Calculated properties

[DFT (r2SCAN)] Sc3HfCo8 in R3m: ⟨V_Bader⟩(Sc) = 10.5 Å³, ⟨V_Bader⟩(Hf) = 14.2 Å³, ⟨V_Bader⟩(Co) = 14.7 Å³
[DFT (r2SCAN)] orthorhombic Mg5Pt6Ta in Cmmm, #65: ⟨V_Bader⟩(Mg) = 5.2 Å³, ⟨V_Bader⟩(Ta) = 12.5 Å³, ⟨V_Bader⟩(Pt) = 25.4 Å³
[DFT (r2SCAN)] monoclinic BiEu2NbO6 in C2/m, #12: ⟨V_Bader⟩(Eu) = 18.2 Å³, ⟨V_Bader⟩(Bi) = 17.4 Å³, ⟨V_Bader⟩(Nb) = 9.1 Å³, ⟨V_Bader⟩(O) = 13.8 Å³
[DFT (r2SCAN)] hexagonal Fr2O6S2 in P63mc, #186: ⟨V_Bader⟩(Fr) = 41.9 Å³, ⟨V_Bader⟩(S) = 5.5 Å³, ⟨V_Bader⟩(O) = 18.9 Å³
[DFT (r2SCAN)] Ta2Tc in I4/mmm: ⟨V_Bader⟩(Ta) = 15.7 Å³, ⟨V_Bader⟩(Tc) = 18.4 Å³
[r²SCAN+U+rVV10] monoclinic Br6CsMnTi in C2, #5: ⟨V_Bader⟩(Cs) = 39.5 Å³, ⟨V_Bader⟩(Mn) = 12.2 Å³, ⟨V_Bader⟩(Ti) = 10.4 Å³, ⟨V_Bader⟩(Br) = 38.1 Å³
[DFT (r2SCAN)] tetragonal Rh4Y5Zn in P4/mmm, #123: ⟨V_Bader⟩(Y) = 15.1 Å³, ⟨V_Bader⟩(Rh) = 26.0 Å³, ⟨V_Bader⟩(Zn) = 25.0 Å³
[DFT (r2SCAN)] orthorhombic Ge4La3Ni2Pd2 in Immm, #71: ⟨V_Bader⟩(La) = 21.7 Å³, ⟨V_Bader⟩(Ni) = 14.5 Å³, ⟨V_Bader⟩(Pd) = 23.4 Å³, ⟨V_Bader⟩(Ge) = 20.6 Å³
[r²SCAN+rVV10] triclinic C8H18N3OP in P-1, #2: ⟨V_Bader⟩(C) = 9.2 Å³, ⟨V_Bader⟩(H) = 6.4 Å³, ⟨V_Bader⟩(P) = 3.3 Å³, ⟨V_Bader⟩(O) = 17.4 Å³, ⟨V_Bader⟩(N) = 15.5 Å³
[r²SCAN+U] orthorhombic KNi4O12P3 in Pnnm, #58: ⟨V_Bader⟩(K) = 19.8 Å³, ⟨V_Bader⟩(Ni) = 9.4 Å³, ⟨V_Bader⟩(P) = 2.8 Å³, ⟨V_Bader⟩(O) = 14.1 Å³
[DFT (r2SCAN)] tetragonal AuRu4Ti5 in P4/mmm, #123: ⟨V_Bader⟩(Ti) = 9.4 Å³, ⟨V_Bader⟩(Ru) = 19.9 Å³, ⟨V_Bader⟩(Au) = 22.8 Å³
[DFT (r2SCAN)] AgRhSnS4 in Imma: ⟨V_Bader⟩(Ag) = 22.1 Å³, ⟨V_Bader⟩(Rh) = 14.3 Å³, ⟨V_Bader⟩(Sn) = 15.1 Å³, ⟨V_Bader⟩(S) = 22.6 Å³
[DFT (r2SCAN)] monoclinic AsC2Se3Y6 in C2/m, #12: ⟨V_Bader⟩(Y) = 15.1 Å³, ⟨V_Bader⟩(C) = 22.6 Å³, ⟨V_Bader⟩(As) = 30.6 Å³, ⟨V_Bader⟩(Se) = 31.2 Å³
[DFT (r2SCAN)] trigonal Ba7MoNb4O20 in P3m1, #156: ⟨V_Bader⟩(Ba) = 22.7 Å³, ⟨V_Bader⟩(Nb) = 9.7 Å³, ⟨V_Bader⟩(Mo) = 10.7 Å³, ⟨V_Bader⟩(O) = 14.4 Å³
[r²SCAN+U] NiTcF6 in R-3: ⟨V_Bader⟩(Ni) = 8.7 Å³, ⟨V_Bader⟩(Tc) = 10.4 Å³, ⟨V_Bader⟩(F) = 13.7 Å³
[DFT (r2SCAN)] orthorhombic CuGaSe3Zr in Cmcm, #63: ⟨V_Bader⟩(Cu) = 13.2 Å³, ⟨V_Bader⟩(Ga) = 21.3 Å³, ⟨V_Bader⟩(Zr) = 13.5 Å³, ⟨V_Bader⟩(Se) = 28.2 Å³
[DFT (r2SCAN)] monoclinic Mo4Nb4W3 in C2/m, #12: ⟨V_Bader⟩(Nb) = 14.6 Å³, ⟨V_Bader⟩(W) = 18.5 Å³, ⟨V_Bader⟩(Mo) = 16.7 Å³
[DFT (r2SCAN)] BeAlB in F-43m: ⟨V_Bader⟩(Be) = 2.2 Å³, ⟨V_Bader⟩(Al) = 4.5 Å³, ⟨V_Bader⟩(B) = 23.6 Å³
[DFT (r2SCAN)] orthorhombic Au14GeSb in Amm2, #38: ⟨V_Bader⟩(Au) = 18.2 Å³, ⟨V_Bader⟩(Ge) = 15.7 Å³, ⟨V_Bader⟩(Sb) = 18.7 Å³
[DFT (r2SCAN)] monoclinic Ba2HO6Os in Cm, #8: ⟨V_Bader⟩(Ba) = 23.1 Å³, ⟨V_Bader⟩(Os) = 9.5 Å³, ⟨V_Bader⟩(O) = 14.5 Å³, ⟨V_Bader⟩(H) = 2.5 Å³
[DFT (r2SCAN)] tetragonal GeLaTi in P4/nmm, #129: ⟨V_Bader⟩(La) = 27.0 Å³, ⟨V_Bader⟩(Ti) = 14.2 Å³, ⟨V_Bader⟩(Ge) = 30.3 Å³
[DFT (r2SCAN)] rhombohedral BCa2Pd6Si in R-3m, #166: ⟨V_Bader⟩(Ca) = 13.6 Å³, ⟨V_Bader⟩(Pd) = 20.7 Å³, ⟨V_Bader⟩(Si) = 14.2 Å³, ⟨V_Bader⟩(B) = 6.4 Å³
[DFT (r2SCAN)] monoclinic NiPtSb4 in P2/m, #10: ⟨V_Bader⟩(Ni) = 14.3 Å³, ⟨V_Bader⟩(Pt) = 22.8 Å³, ⟨V_Bader⟩(Sb) = 24.5 Å³
[DFT (r2SCAN)] orthorhombic Ag7Ga2Zn2 in Imm2, #44: ⟨V_Bader⟩(Ag) = 18.1 Å³, ⟨V_Bader⟩(Zn) = 13.5 Å³, ⟨V_Bader⟩(Ga) = 14.8 Å³
[DFT (r2SCAN)] orthorhombic BiCGeSc4 in Cmcm, #63: ⟨V_Bader⟩(Sc) = 11.9 Å³, ⟨V_Bader⟩(Ge) = 37.7 Å³, ⟨V_Bader⟩(C) = 16.4 Å³, ⟨V_Bader⟩(Bi) = 41.1 Å³
[DFT (r2SCAN)] MgAu5Zn2 in Fmm2: ⟨V_Bader⟩(Mg) = 5.5 Å³, ⟨V_Bader⟩(Au) = 20.5 Å³, ⟨V_Bader⟩(Zn) = 12.4 Å³
[DFT (r2SCAN)] cubic CaCoH6Li in F-43m, #216: ⟨V_Bader⟩(Li) = 3.9 Å³, ⟨V_Bader⟩(Ca) = 12.3 Å³, ⟨V_Bader⟩(Co) = 11.3 Å³, ⟨V_Bader⟩(H) = 8.2 Å³
[DFT (r2SCAN)] spinel MgO4Rh2: ⟨V_Bader⟩(Mg) = 5.5 Å³, ⟨V_Bader⟩(Rh) = 11.6 Å³, ⟨V_Bader⟩(O) = 12.3 Å³
[r²SCAN+rVV10] tetragonal Bi2LaPd in P4/nmm, #129: ⟨V_Bader⟩(La) = 23.1 Å³, ⟨V_Bader⟩(Pd) = 20.4 Å³, ⟨V_Bader⟩(Bi) = 32.4 Å³
[DFT (r2SCAN)] Ni3Ir in Cmmm: ⟨V_Bader⟩(Ni) = 10.4 Å³, ⟨V_Bader⟩(Ir) = 15.6 Å³
[r²SCAN+rVV10] LaSnSb3 in Pbcm: ⟨V_Bader⟩(La) = 23.2 Å³, ⟨V_Bader⟩(Sn) = 26.1 Å³, ⟨V_Bader⟩(Sb) = 32.5 Å³
[DFT (r2SCAN)] monoclinic Au3Ge3Sr in P21/m, #11: ⟨V_Bader⟩(Sr) = 18.1 Å³, ⟨V_Bader⟩(Au) = 27.7 Å³, ⟨V_Bader⟩(Ge) = 20.7 Å³